Relaxed structures from a DFT study of the reaction PH3(g) → PH2* + H* (dissociative adsorption; PH2 goes to the Ga atom and H to the As atom) at two bonded surface atoms (bare Ga and bare As) on clean GaAs(110), strained by −1.5% in its plane

They can include metastable forms and reference structures, such as a clean host or a free molecule. Learned potentials proposed many of the starting structures, and made any amorphous part.

A slab (As30Ga30H15P), relaxed in r2SCAN+rVV10 with the first 24 atoms held:
76
Lattice="11.8009 0 0 0 11.126 0 0 0 25" pbc="T T F"
H 0 0.891 6
H 3.934 0.891 6
H 7.867 0.891 6
H 1.967 3.304 6.033
H 5.9 3.304 6.033
H 9.834 3.304 6.033
H 0 6.454 6
H 3.934 6.454 6
H 7.867 6.454 6
H 1.967 8.867 6.033
H 5.9 8.867 6.033
H 9.834 8.867 6.033
Ga 0 0 7.293
Ga 3.934 0 7.293
Ga 7.867 0 7.293
As 1.967 4.172 7.293
As 5.9 4.172 7.293
As 9.834 4.172 7.293
Ga 0 5.563 7.293
Ga 3.934 5.563 7.293
Ga 7.867 5.563 7.293
As 1.967 9.735 7.293
As 5.9 9.735 7.293
As 9.834 9.735 7.293
As 3.934 1.306 9.313
As 7.867 1.304 9.314
As 11.8 1.304 9.313
Ga 1.966 2.717 9.269
Ga 5.901 2.718 9.271
Ga 9.834 2.717 9.269
As 0 6.867 9.315
As 3.934 6.859 9.32
As 7.866 6.866 9.315
Ga 1.971 8.275 9.266
Ga 5.897 8.275 9.266
Ga 9.833 8.276 9.266
As 1.966 4.063 11.316
As 5.903 4.063 11.319
As 9.835 4.064 11.316
Ga 0.002 5.486 11.302
Ga 3.935 5.481 11.311
Ga 7.867 5.486 11.302
As 1.967 9.627 11.31
As 5.899 9.622 11.314
As 9.831 9.618 11.315
Ga 3.935 11.049 11.296
Ga 7.866 11.042 11.295
Ga 11.796 11.039 11.291
As 0.002 1.304 13.294
As 3.938 1.329 13.297
As 7.861 1.316 13.297
As 0.005 6.869 13.32
As 3.931 6.854 13.316
As 7.863 6.871 13.318
Ga 1.961 2.739 13.401
Ga 9.835 2.726 13.394
Ga 5.902 2.758 13.417
Ga 1.98 8.291 13.386
Ga 5.887 8.289 13.395
Ga 9.834 8.288 13.4
Ga 7.858 5.074 14.921
Ga 11.799 5.064 14.915
Ga 11.796 10.649 14.901
Ga 3.946 10.67 14.893
Ga 7.889 10.66 14.898
Ga 3.916 5.24 15.119
As 1.958 3.86 15.573
As 5.889 3.89 15.591
As 9.827 3.872 15.582
As 9.839 9.445 15.591
As 1.98 9.468 15.567
As 5.913 9.474 15.572
P 3.719 6.526 17.242
H 2.431 6.926 17.642
H 4.47 7.665 17.595
H 4.049 5.668 18.311
